L10 NiZn [P4/mmm] / r2SCAN (remark: doubtful: it includes the strain energy of another functional's geometry) / heat of formation -0.25 eV per atom